When SnHfSi$_2$O$_8$ (#65) (keeping the SnGeSi$_2$O$_8$ lattice) is calculated with HSE06 hybrid DFT, the calculated smallest direct gap is 5.463 eV. We ran r2SCAN meta-GGA on Y$_2$ScInN$_4$ (#123) (biaxially strained by +3% in the (001) plane) and found that its lowest optical phonon at the zone centre (negative if imaginary) is -227.1 cm⁻¹. When Ni$_3$AgAu$_2$In$_6$ (#148) (biaxially strained by +3% in the (0001) plane) is calculated with r2SCAN meta-GGA, the lattice constant a is 7.450 Å, the lattice constant c is 15.37 Å, the density is 9.216 g/cm³, the mean distance to the nearest neighbour is 2.623 Å, the shortest distance from In to its first shell of neighbours is 2.686 Å and the longest distance from In to its first shell of neighbours is 2.916 Å. We ran r2SCAN meta-GGA on Mg$_3$ZnO$_4$ (#25) and found that its mean lattice thermal conductivity at 300 K is 27.45 W/(m K) and its mean lattice thermal conductivity at 300 K with a single isotope of each element is 28.41 W/(m K). We ran MACE-MPA-0 (machine-learned potential) on NbVRu (Cm) and found that its volume is 15.1 Å³/atom. When InGa$_3$TeSe$_3$ (#8) is calculated with HSE06+D3(BJ), the volume is 26.1 Å³/atom. When ScAgCuCd (F-43m) is calculated with DFT (PBEsol) (remark: without LO-TO splitting), the top optical phonon is 219 cm-1. When Cu2HgSiSeTe3 (Cm) is calculated with BLYP (remark: doubtful: it includes the strain energy of another functional's geometry), the energy of formation is -0.10 eV/atom. We ran r2SCAN meta-GGA on BeCu2Br3Cl (Cm) and found that its static permittivity is 5.8. We ran DFT (PBEsol) on Sn$_3$Si$_2$Ge (#8) (remark: doubtful: it relaxed to a cell whose proportions differ from the given one's by over 8%) and found that its volume is 27.3 Å³/atom. We ran DFT (PBEsol) on Ti$_4$In$_3$ (#191) and found that its elastic constant C33 is 211.6 GPa, its elastic constant C44 is 72.86 GPa, its Poisson's ratio (Hill average) is 0.222, its longitudinal speed of sound in a polycrystal is 5.494 km/s, its transverse speed of sound in a polycrystal is 3.284 km/s and its elastic Debye temperature is 408.8 K. When Y$_3$InO (#221) is calculated with MACE-MPA-0 (machine-learned potential) (remark: without LO-TO splitting), the top optical phonon is 316 cm-1. We ran HISS on Cd$_2$SiO$_4$ (#139) and found that its calculated smallest direct gap is 4.923 eV. When In2Ga3As4Bi (I-4m2) is calculated with optB88-vdW, the density of states within about 0.2 eV of the Fermi level is 0.098 states/eV per atom. When ScRhZn4 (F-43m) (-1.2% uniaxial strain along [001]) is calculated with SevenNet-0 (machine-learned potential), the energy relative to the unstrained cell is 0.185 meV/atom and the uniaxial stress, positive in tension is -0.316 GPa. We ran OFR2 on IrNiSi$_4$ (#166) and found that its volume is 14.2 Å³/atom.